Calculated properties

Task: estimate the PET-OMat-S (machine-learned potential) result for the point defect V_Ga[0] (site 3 of 4) in AsGa3Sb2 in Pmm2 (24-atom cell, from the pure elements).
Answer: formation energy 2.34 eV

Q: What does rev-vdW-DF2 give for a neutral Sn interstitial in Ti6GaSn2 in P31m (27-atom cell, from the pure elements) (remark: doubtful: it includes the strain energy of another functional's geometry)?
A: The formation energy is 3.60 eV.

Task: estimate the DFT-LDA result for the point defect Mg_i[0] in AsMgNi2O6 in R3 (40-atom cell, from the pure elements) (remark: doubtful: it includes the strain energy of another functional's geometry).
Answer: formation energy -2.56 eV

Q: What does r2SCAN+SOC give for the point defect V_Ir[0] in CuIr2MgSc4 in R-3m (32-atom cell, from the pure elements) (remark: doubtful: it includes the strain energy of another functional's geometry)?
A: The formation energy is 3.46 eV.

Task: estimate the PET-OMAD-S (machine-learned potential) result for the point defect V_Ga[0] in GaIrZr4 in P4/mcc (24-atom cell, from the pure elements).
Answer: formation energy 2.48 eV

Task: estimate the DFT (PBEsol) result for a neutral Mg-on-Zr antisite (site 2 of 2) in MgZr3N in Pmmm (30-atom cell, from the pure elements).
Answer: formation energy 1.24 eV

Q: What does r2SCAN+D3(BJ) give for a neutral Te-on-Sb antisite (site 2 of 5) in ScSb5Se3Te6 in P1 (30-atom cell, from the pure elements)?
A: The formation energy is 1.11 eV.

Task: estimate the SevenNet-0 (machine-learned potential) result for the point defect F_i[0] in CdSeTe5Zn5 in P3m1 (36-atom cell, from the pure elements).
Answer: formation energy -2.26 eV

Task: estimate the DFT (PBEsol) result for a neutral B interstitial in Zr6CoAs2 in P31m (27-atom cell, from the pure elements).
Answer: formation energy 0.17 eV

Q: What does DFT-LDA give for the point defect H_i[0] in As3In5Sb2 in C2/m (30-atom cell, from the pure elements) (remark: doubtful: it includes the strain energy of another functional's geometry)?
A: The formation energy is 0.01 eV.

Task: estimate the r2SCAN meta-GGA result for the point defect O_i[0] in cubic diamond (carbon) (54-atom cell, from the pure elements).
Answer: formation energy 8.24 eV

Task: estimate the r2SCAN meta-GGA result for a neutral Sc vacancy in Sc2CoNiGa10 in P4/mmm (28-atom cell, from the pure elements).
Answer: formation energy 2.47 eV

Q: What does DFT (PBEsol) give for the point defect V_Al[0] in delta-lithium aluminate (40-atom cell, from the pure elements)?
A: The formation energy is 11.84 eV.

Task: estimate the r2SCAN meta-GGA result for a neutral Sr-on-Pt antisite in Sr6IrPt in P-31c (32-atom cell, from the pure elements).
Answer: formation energy 3.37 eV

Task: estimate the PBEsol+D3(BJ) result for a neutral In vacancy (site 2 of 2) in InGaAs2 in R3 (32-atom cell, from the pure elements) (remark: doubtful: it includes the strain energy of another functional's geometry).
Answer: formation energy 2.12 eV

Task: estimate the vdW-DF-C09 result for a neutral Ta vacancy in SrTa3O6 in R3m (50-atom cell, from the pure elements) (remark: doubtful: it includes the strain energy of another functional's geometry).
Answer: formation energy 0.37 eV

Task: estimate the r2SCAN meta-GGA result for the point defect Br_Hg[0] in Ag2HgBr4 (silver tetrabromomercurate) in I-42m (35-atom cell, from the pure elements).
Answer: formation energy 2.00 eV

Q: What does HSE06 hybrid DFT give for the point defect H_i[0] in AsGa3InSb3 in R3m (32-atom cell, from the pure elements) (remark: doubtful: it includes the strain energy of another functional's geometry)?
A: The formation energy is 1.26 eV.

Q: What does HSE06 hybrid DFT give for the point defect V_Zn[0] (site 1 of 2) in Au6CaZn6 in C2/m (26-atom cell, from the pure elements) (remark: doubtful: it includes the strain energy of another functional's geometry)?
A: The formation energy is 0.94 eV.

Task: estimate the r2SCAN+SOC result for the point defect Vac_V[0] in MoRuV2 in P4/mmm (32-atom cell, from the pure elements).
Answer: formation energy 3.39 eV

Q: What does r2SCAN meta-GGA give for the point defect V_Sn[0] in Cu2MgSnTe4 in P-42m (32-atom cell, from the pure elements)?
A: The formation energy is 2.39 eV.

Q: What does DFT (PBEsol) give for a neutral Ga vacancy in InGaAl3P5 in P1 (40-atom cell, from the pure elements) (remark: doubtful)?
A: The formation energy is 4.47 eV.

Task: estimate the r2SCAN+SOC result for the point defect Te_Sn[0] (site 1 of 2) in PbSn3Te4 in Cmmm (32-atom cell, from the pure elements) (remark: doubtful: it includes the strain energy of another functional's geometry).
Answer: formation energy 1.53 eV

Q: What does PET-OMAD-S (machine-learned potential) give for the point defect V_Cd[0] (site 2 of 4) in Cd4S3Te3Zn2 in P1 (24-atom cell, from the pure elements)?
A: The formation energy is 2.25 eV.